## interstitial O in amorphous In-Ga-Zn oxide (In:Ga:Zn = 1:3:2), at a site where it rests at charge 0 as a peroxide ion, with O bonded to Ga at 1.87 Å, Zn at 2.13 Å, In at 2.46 Å, and O bonded to In at 2.18 Å, In at 2.26 Å
HSE06 results
remark: a learned potential made the glass; not checked against measurements, and a related check on crystals missed; a single hole may be bound too weakly; one site in one model
effective correlation energy U: -0.72 eV

## an O vacancy near the interface of SiO2 on Si(110), 0.2 Å into the amorphous SiO2 from interface 1, at a site bonded to 2 Si
TASK results
remark: one site in one model; not converged with the cell's size; the same calculation in HSE06 missed its lab check
effective correlation energy U (charge +1): -1.75 eV

## O interstitial in amorphous Ga-Zn-O (Ga:Zn = 5:1), at a site where it rests at charge 0 as a peroxide ion, with O bonded to Ga at 1.87 Å, and O bonded to Ga at 1.87 Å, Ga at 2.11 Å
r2SCAN results
remark: a learned potential made the glass; not checked against measurements, and a related check on crystals missed; a single hole may be bound too weakly; one site in one model; includes a lasting rearrangement of the glass
effective correlation energy U: -0.26 eV

## N on O's site in amorphous In-Ga oxide (In:Ga = 1:2), at an O site originally bonded to Ga at 1.88 Å, Ga at 1.94 Å, Ga at 2.03 Å, Ga at 2.07 Å
HISS results
remark: a learned potential made the glass; not checked against measurements, and a related check on crystals missed; a single hole may be bound too weakly; one site in one model
effective correlation energy U: -0.30 eV

## single O₂ molecule in an interstitial position in amorphous 3:1 In-Ga oxide, at a void-edge site hosting molecular O₂ (S = 1) at q = 0, neither O coordinated to a metal
HSE06 results
remark: a learned potential made the glass; not checked against measurements, and a related check on crystals missed; one site in one model
effective correlation energy U: 0.52 eV

## an O vacancy near the interface of amorphous Al2O3 on amorphous InGaZnO4, 0.2 Å into the amorphous InGaZnO4 from interface 1, at a site bonded to 1 Al + 1 Ga + 1 Zn
r2SCAN results
remark: one site in one model; a lower structure may be missing; the same calculation in HSE06 missed its lab check
effective correlation energy U (charge +1): -1.02 eV

## N dangling bond bonded to two Si and one Ga, close to the interface of Si₃N₄ on polar GaN faces, amorphous Si₃N₄ on GaN(0001) (Ga face), interface no. 1, 1.1 Å from the interface into the Si₃N₄
r2SCAN results
remark: one site in one model; the same calculation in HSE06 missed its lab check
effective correlation energy U (charge 0): 0.64 eV

## interstitial O in amorphous In-Ga-Zn oxide (In:Ga:Zn = 3:2:1), at a site where it rests at charge 0 as a peroxide ion, with O bonded to Ga at 1.86 Å, In at 2.18 Å, and O bonded to Ga at 2.16 Å, In at 2.17 Å
HSE06 results
remark: a learned potential made the glass; not checked against measurements, and a related check on crystals missed; a single hole may be bound too weakly; one site in one model; includes a lasting rearrangement of the glass
effective correlation energy U: -0.79 eV

## nitrogen substituting for oxygen in amorphous indium zinc oxide with In:Zn = 2:1, O site with Zn–O = 2.09 Å and In–O = 2.15, 2.17, 2.21 Å before defect formation
r2SCAN results
remark: a learned potential made the glass; not checked against measurements, and a related check on crystals missed; a single hole may be bound too weakly; one site in one model; in a larger cell the conduction band may take its electrons
effective correlation energy U: 0.07 eV

## single N-for-O substitution in a low-density model of amorphous InGaZnO₄ at 5.53 g/cm³, oxygen site, nearest neighbors in the defect-free cell: Ga 1.83 Å, Zn 1.98 Å, In 2.16 Å, Zn 2.49 Å
HSE06 results
remark: a learned potential made the glass; not checked against measurements, and a related check on crystals missed; a single hole may be bound too weakly; one site in one model
effective correlation energy U: 0.74 eV

## threefold-coordinated Ge atom with one dangling bond and three O neighbours, near the interface between GeO₂ and Ge(001), at a depth of 3.6 Å in amorphous GeO₂ from interface 2
HSE06 results
remark: one site in one model; not converged with the cell's size; this method missed its lab check
effective correlation energy U (charge 0): 0.57 eV

## interstitial H near the interface of Al2O3 on As-terminated In0.5Ga0.5As(001), As-terminated lower (001) surface of In₀.₅Ga₀.₅As adjoining Al₂O₃ (interface 2), 1.6 Å into In₀.₅Ga₀.₅As, attached to 1 As when the charge is +1 and 1 As when it is -1
HSE06 results
remark: one site in one model; not converged with the cell's size; this method missed its lab check
effective correlation energy U (charge 0): -0.11 eV

## O interstitial in 1:1:4 (In:Ga:Zn) amorphous In-Ga-Zn oxide, at a site where it rests at charge 0 as a peroxide ion, with O bonded to Zn at 2.03 Å, Zn at 2.10 Å, Zn at 2.11 Å, and O bonded to Zn at 1.96 Å, In at 2.26 Å
HSE06 (relaxed in HSE06) results
remark: a learned potential made the glass; not checked against measurements, and a related check on crystals missed; one site in one model
effective correlation energy U: -0.78 eV

## N vacancy near the Si₃N₄/polar-Al₀.₂₅Ga₀.₇₅N interfaces, depth 3.7 Å in a-Si₃N₄ from interface 2 with the N face (0001̄) of Al₀.₂₅Ga₀.₇₅N, site with 3 Si neighbours
HSE06 results
remark: one site in one model; includes a wider rearrangement of the stack; the carrier is trapped on other atoms nearby; not converged with the cell's size; this method missed its lab check
effective correlation energy U (charge +1): 1.11 eV
effective correlation energy U (charge 0): 0.41 eV

## model 2 of the a-SiO₂/a-InGaZnO₄ interface with a nearby oxygen vacancy, at a depth of 0.5 Å in amorphous InGaZnO₄ from interface 1, with 1 In, 1 Si and 1 Zn nearest neighbors
HISS results
remark: one site in one model; includes a wider rearrangement of the stack; not converged with the cell's size; a lower structure may be missing; the same calculation in HSE06 missed its lab check
effective correlation energy U (charge +1): -0.63 eV

## V_O near the m-HfO₂(001)/a-SiO₂ interface, a-SiO₂ side, 4.8 Å from interface 1, site with 2 Si nearest neighbors
r2SCAN results
remark: one site in one model; the same calculation in HSE06 missed its lab check
effective correlation energy U (charge +1): -0.44 eV

## interstitial O₂ in a-InGaZnO with In:Ga:Zn = 2:3:1, mean across sites adjacent to voids
HISS results
remark: a learned potential made the glass; not checked against measurements, and a related check on crystals missed
effective correlation energy U: -0.01 eV

## nitrogen substituting for oxygen in amorphous indium zinc oxide with In:Zn = 1:5, O site, d(O–Zn) = 2.02, 2.04, 2.05 Å and d(O–In) = 2.30 Å in the defect-free cell
HSE06 (relaxed in HSE06) results
remark: a learned potential made the glass; not checked against measurements, and a related check on crystals missed; one site in one model
effective correlation energy U: -0.51 eV

## extra hydrogen atom in an interstitial position near the boundary between HfO₂ (amorphous) and WS₂ (monolayer), 0.4 Å into the monolayer WS2 from interface 2, bonded to 1 O at charge +1, bonded to 1 Hf at charge -1
TASK results
remark: one site in one model; the same calculation in HSE06 missed its lab check
effective correlation energy U (charge 0): -3.23 eV

## near-interface oxygen vacancy in a-Hf₀.₅Zr₀.₅O₂/a-SiO₂, z = 0.3 Å into a-Hf₀.₅Zr₀.₅O₂ (z = 0 at interface 1), bonding neighbors: 1 Si, 1 Zr
TASK results
remark: one site in one model; a lower structure may be missing; the same calculation in HSE06 missed its lab check
effective correlation energy U (charge +1): -1.95 eV

## Si dangling-bond defect of the Si_2O≡Si type near the interface of HfO₂ on Si(001), 0.6 Å into the silicon from its lower (001) interface with HfO₂ (interface 2)
HISS results
remark: one site in one model; the same calculation in HSE06 failed its lab check
effective correlation energy U (charge 0): 0.87 eV

## interstitial H near the interface of Si₀.₇₅Ge₀.₂₅ strained to Si(001), interface 1, 4.1 Å deep in Si, 2 bonded Si neighbours when charged +1, 1 when charged -1
HSE06 results
remark: one site in one model; its depth differs with its charge; this method missed its lab check
effective correlation energy U (charge 0): -0.27 eV

## H interstitial defect in the vicinity of the nitrided SiO₂/4H-SiC{0001} polar-face interface, 1.2 Å into the amorphous SiO2 from interface 2, the C face, (000-1), of 4H-SiC against nitrided SiO2, bonded to 1 N at charge +1, bonded to 1 O at charge -1
HISS results
remark: one site in one model; the H stays a proton, with its electrons on the stack's own atoms; its depth differs with its charge; the same calculation in HSE06 missed its lab check
effective correlation energy U (charge 0): -0.36 eV

## interstitial H near the interface of amorphous HfO2 on amorphous In3GaZn2O8, 3.0 Å into the amorphous In3GaZn2O8 from interface 1, bonded to 1 O at charge +1, bonded to 1 Ga + 1 In at charge -1
HSE06 results
remark: one site in one model; this method missed its lab check
effective correlation energy U (charge 0): -3.81 eV

## N on O's site in amorphous In-Zn oxide (In:Zn = 1:2), at an O site originally bonded to Zn at 1.95 Å, Zn at 1.98 Å, In at 2.17 Å, In at 2.28 Å
DD-PBE0 results
remark: a learned potential made the glass; not checked against measurements, and a related check on crystals missed; a single hole may be bound too weakly; one site in one model
effective correlation energy U: 0.47 eV

## N_O defect in a-In-Ga-Zn-O with a cation ratio of In:Ga:Zn = 1:2:1, O site, d(Ga–O) = 1.82, 1.87 Å and d(In–O) = 2.08 Å in the defect-free cell
r2SCAN results
remark: a learned potential made the glass; not checked against measurements, and a related check on crystals missed; a single hole may be bound too weakly; one site in one model
effective correlation energy U: 0.99 eV

## Si dangling bond bonded to two Si atoms and one Ge atom near the SiO₂/strained Si₀.₅Ge₀.₅(001) interface, Si₀.₅Ge₀.₅ at the in-plane lattice constant of Si, located in Si₀.₅Ge₀.₅, interface 2 at a distance of 0.8 Å
HSE06 results
remark: one site in one model; this method failed its lab check on Si and SiC
effective correlation energy U (charge 0): 0.85 eV

## O interstitial in 1:3:6 (In:Ga:Zn) amorphous In-Ga-Zn oxide, site that at defect charge 0 hosts a peroxo group, with three O–Zn bonds of 1.92, 1.95 and 2.24 Å from one O and two of 1.98 and 2.10 Å from the other
HISS results
remark: a learned potential made the glass; not checked against measurements, and a related check on crystals missed; a single hole may be bound too weakly; one site in one model; includes a lasting rearrangement of the glass
effective correlation energy U: -1.18 eV

## O interstitial in 10:1:1 (In:Ga:Zn) amorphous In-Ga-Zn oxide, peroxo species when q = 0, r(O–In) = 2.18, 2.26 Å and, for the partner atom, r(O′–In) = 2.16, 2.22 Å
HSE06 results
remark: a learned potential made the glass; not checked against measurements, and a related check on crystals missed; a single hole may be bound too weakly; one site in one model
effective correlation energy U: -0.65 eV

## near-interface oxygen vacancy in a-Al₂O₃/a-In₃GaZn₂O₈, at a depth of 1.4 Å in amorphous In₃GaZn₂O₈ from interface 2, with 1 Ga, 2 In and 1 Zn nearest neighbors
HSE06 results
remark: one site in one model; not converged with the cell's size; a lower structure may be missing; this method missed its lab check
effective correlation energy U (charge +1): -0.72 eV

## nitrogen substituting for oxygen in amorphous indium gallium oxide with In:Ga = 1:5, on a fourfold-coordinated O site with Ga neighbors at 1.89, 1.93, 2.06 and 2.28 Å in the defect-free host
HSE06 (relaxed in HSE06) results
remark: a learned potential made the glass; not checked against measurements, and a related check on crystals missed; one site in one model; includes a lasting rearrangement of the glass
effective correlation energy U: 0.06 eV

## an O vacancy near the interface of Al2O3 on Si(001), 1.4 Å into the amorphous Al2O3 from interface 1, the upper (001) face of Si against Al2O3, at a site bonded to 2 Al + 1 Si
TASK results
remark: one site in one model; a nearby site is lower; a lower state of another sort isn't counted; a lower structure may be missing; the same calculation in HSE06 missed its lab check
effective correlation energy U (charge +1): 0.74 eV